optB86b-vdW predicts that ordered SnTe0.25Se0.75 [Pm, No. 6] has a net spin moment of 0.00 μB per atom. r²SCAN predicts that Ir2MnSi [I4/mmm, No. 139] has a net spin moment of 0.00 μB per atom. r2SCAN+rVV10 predicts that AuBi7Ge8Te20 [Cm, No. 8] has a net spin moment of 0.00 μB per atom. HSEsol gives TlTiWO5F [Ima2] a net spin moment of 0.00 μB per atom. HSE06+D3 predicts that cadmium carbodiimide (CdCN2) [R-3m, No. 166] has a net spin moment of 0.00 μB per atom. r2SCAN+rVV10 predicts that cubic potassium silicofluoride [Fm-3m, No. 225] has a net spin moment of 0.00 μB per atom. r²SCAN predicts that AuSr4Zn3 [P4/mmm, No. 123] has a net spin moment of 0.00 μB per atom. r²SCAN predicts that Zr15TiSi16 [Cm] has a net spin moment of 0.00 μB per atom.